* GaAs(001)-β2(2×4), clean, neutral In atom on Ga's site, surface cell area 2.55 nm²: r2SCAN+rVV10 (remark: this method missed its lab check) segregation energy from the sixth atomic layer to the second atomic layer (a fourfold site) (negative if favourable) -0.14 eV, segregation energy from the sixth atomic layer to the second atomic layer (a threefold site) (negative if favourable) -0.12 eV, segregation energy from layer 6 to layer 4, negative if favorable -0.16 eV